Calculated properties

Crystal & System & Method & Remark & Initial-state O 1s core-level shift (CLS) from the mean O binding energy in the defect-free film [eV] & O 1s binding energy shift in the initial-state approximation, relative to the same atom without the defect [eV] \\
\hline
low-density amorphous structure of InGaZnO$_{4}$ at 5.24 grams per cubic centimetre & O atom (bonded to 1 In, 1 Ga and 1 Zn; 2.98 Å from the defect) at an O vacancy holding one H (charge -1; as H on metal; the missing O was bonded to 1 In, 1 Ga and 1 Zn; nearest metals In at 1.5 Å, Ga at 1.7 Å, Zn at 1.9 Å, Zn at 3.4 Å and Zn at 3.4 Å) & r2SCAN & not checked against measurements; a learned potential made the glass; metals trap two of the electrons, and in HSE06 such forms are almost never as stable as charge +1; without the cell's charged background, about 0.2 eV higher per unit of positive charge; with the core hole its sign may differ & 0.14 & 0.22 \\